Compound  Case  Functional  Remark  ²⁷Al Fermi contact coupling A$_{iso}$ [MHz]  Axial part b of the aluminum-27 hyperfine interaction (A∥ = A$_{iso}$ + 2b) [MHz]
wurtzite AlN  S on the N site next to Zr on the Al site, charge 0, spin 1, about C3v symmetry, nucleus: Al with 3 N at 1.85 to 1.87 Å and 1 S at 2.19 Å, 3.77 Å from the atom with the most spin, mean of 3 alike  HSE  the isotropic part lacks core polarization  17.5  1.47